Computed values

Crystal; Space group; System; Theory; Remark; Result
triclinic Sr₃PtSn₃; P1̄; neutral V_Sr defect (15-fold site), supercell size: 28 atoms, reference: pure elements; HSE; doubtful: it includes the strain energy of another functional's geometry; energy of formation 2.86 eV
3R-copper gallium oxide; -; Mn_Cu defect, 7.69% Mn substitution; r²SCAN; -; "net spin magnetic moment per cell 4.074 μB; largest atomic spin magnetic moment 3.643 μB"
orthorhombic Ba₄BiI₅; Immm; neutral V_I defect (6-fold site), 30-atom simulation cell; HSE; -; "average outward relaxation of the first-neighbor shell around the defect -0.100 Å; maximum host-atom displacement 0.397 Å"
monoclinic ordered MoS₀.₆Se₁.₄; Cm; Te_S defect (site 2 of 3), 11.1% Te substitution; r²SCAN+D3(BJ); -; "cell parameter a 16.03 Å; b-axis lattice constant 3.275 Å; unit cell dimension c 11.46 Å; average of the 3 shortest interatomic distances from the doping site 2.691 Å; ΔV/V (per-atom volumes) 1.660 %"
trigonal ordered Zr₀.₇₅Ti₀.₂₅Se₂; P3̄m1; -; LDA; doubtful: it includes the strain energy of another functional's geometry; heat of formation -1.26 eV/atom
KNbO3; Pm; Bi substituting for Nb, 1 in 6; GGA-PBEsol; -; "cell parameter a 4.032 Å; b-axis lattice constant 4.044 Å; unit cell dimension c 4.008 Å; average of the 6 shortest interatomic distances from the doping site 2.091 Å; ΔV/V (per-atom volumes) 2.016 %"
orthorhombic Pt₅PdCo₄Ni₂; Imm2; -; r²SCAN; doubtful: the run may have ended in a false, metastable or unconverged electronic or spin state; average volume per atom 13.3 Å3/atom
monoclinic Ga₂Al₈P₄SbAs₅; C2; -; r²SCAN; -; "hole effective mass (harmonic mean over directions) 0.286 m₀; excess enthalpy over a mechanical mixture of Imm2 GaAl₄P₂As₃ and Imm2 GaAl₄P₂Sb₃ 9.563 meV per atom"
monoclinic Sn₂Ge₃Se₄Te; Cm; (010)-oriented surface, 8.2 Å thick film; HSE; -; electron affinity (EA) 3.79 eV
Pd2NiAu; P4/mmm; (110) surface, 7.9 Å film; r²SCAN+rVV10; -; E_vac − EF 5.09 eV
trigonal Nb₄Mn₆SiGe; P3̄m1; -; PET-OMat-S (machine-learned potential); -; heat of formation -0.37 eV/atom
monoclinic Ga₆Al₂N₅P₃; Cm; -; r²SCAN; -; "cell parameter a 12.77 Å; b-axis lattice constant 3.411 Å; unit cell dimension c 11.79 Å"